First-principles data

| Crystal | Symmetry | Functional | Atomic volume [A^3/atom] |
|---|---|---|---|
| Hg$_2$Zn$_3$MgS$_6$ | P1 | HSE06 | 22.2 |